Computed values

BaGa2Se2Te2 (Cccm)
functional: TASK
remark: doubtful
direction-averaged hole mass m_h (harmonic mean): 0.692 mₑ

orthorhombic SnHfGe2O8 (Cmmm)
functional: DFT (LDA)
direction-averaged hole mass m_h (harmonic mean): 1.481 mₑ

trigonal ordered ZnSe0.5Te0.5 (P3m1)
functional: r2SCAN+SOC
direction-averaged hole mass m_h (harmonic mean): 0.259 mₑ

rock-salt SrO (Fm-3m), at 8 GPa
functional: AM05
remark: doubtful
direction-averaged hole mass m_h (harmonic mean): 0.806 mₑ

Al2Sn2Si2O11 (P-1)
functional: SCAN+rVV10
direction-averaged hole mass m_h (harmonic mean): 3.252 mₑ

rhombohedral CdPbSTe (R3m)
functional: DFT-PBEsol
direction-averaged hole mass m_h (harmonic mean): 0.500 mₑ
Hill-averaged shear modulus G_H: 9.32 GPa
VRH-averaged elastic modulus E: 24.93 GPa
c11: 63.57 GPa
c12: 47.48 GPa

monoclinic Ag2BaSiS3Se (Cm)
functional: HLE16
direction-averaged hole mass m_h (harmonic mean): 0.711 mₑ

orthorhombic TiNa2O3 (Imm2)
functional: mBJ
remark: doubtful
direction-averaged hole mass m_h (harmonic mean): 3.056 mₑ

Sr5Se3STe (Cm)
functional: DFT-r2SCAN
direction-averaged hole mass m_h (harmonic mean): 0.481 mₑ
ω_max(Γ) of the simulation cell: 204.3 cm⁻¹
ΔE_mix vs. I4/m Sr5Se4Te and I4/m Sr5S4Te: 3.113 meV atom⁻¹

Sr3PBr3 (Pm-3m)
functional: DFT-r2SCAN
direction-averaged hole mass m_h (harmonic mean): 0.450 mₑ

rhombohedral InLa3S6 (R3)
functional: r2SCAN+D3(BJ)
remark: doubtful
direction-averaged hole mass m_h (harmonic mean): 2.079 mₑ

ScAlPAs (R3m)
functional: MS1
direction-averaged hole mass m_h (harmonic mean): 0.417 mₑ

monoclinic CdTlNaSe2 (C2/m)
functional: DFT-r2SCAN
direction-averaged hole mass m_h (harmonic mean): 0.466 mₑ
Hill-averaged shear modulus G_H: 11.25 GPa
VRH-averaged elastic modulus E: 29.38 GPa
VRH Poisson's ratio: 0.306
longitudinal sound velocity v_l (polycrystalline): 2.646 km/s

tetragonal WTl2O4 (I-42m)
functional: DFT-r2SCAN
direction-averaged hole mass m_h (harmonic mean): 0.901 mₑ

monoclinic ordered Cs1.5Rb1.5AuBr2 (C2/m)
functional: TASK
remark: doubtful
direction-averaged hole mass m_h (harmonic mean): 2.354 mₑ

hexagonal MnFrCl3 (P63/mmc)
functional: DFT-PBEsol
remark: not the ground state; doubtful
direction-averaged hole mass m_h (harmonic mean): 1.769 mₑ